We ran harmonic transition-state theory on rev-vdW-DF2 on the bond scission of adsorbed CH₃C(O)CHC(CH₂)O that gives CH₂C(O)CHC(CH₂)O* and H* on rhodium (100) (remark: this method missed its lab check on barriers) and found that its log10 of the forward rate constant in s⁻¹ (200 °C) is 11.3, its log10 of the forward rate constant in s⁻¹ (300 °C) is 11.6, its log10 of the forward rate constant in s⁻¹ (400 °C) is 11.8 and its log10 of the backward rate constant in s⁻¹ (300 °C, per site at unit coverages) is 6.8.
When the reaction AlH2(N(CH3)2)* → AlH2* + N(CH3)2* on Al/Cu-terminated η2-CuAl(001) (axes b < c < a) is calculated with harmonic transition-state theory on r2SCAN+rVV10//rev-vdW-DF2 (remark: the same calculation in rev-vdW-DF2 missed its lab check on barriers), the log10 of the forward rate constant in s⁻¹ (200 °C) is 0.0, the log10 of the forward rate constant in s⁻¹ (300 °C) is 2.3, the log10 of the forward rate constant in s⁻¹ (400 °C) is 3.9, the log10 of the backward rate constant in s⁻¹ (300 °C, per site at unit coverages) is 7.3 and the log10 of the reaction probability per collision from the gas (300 °C) is 0.0.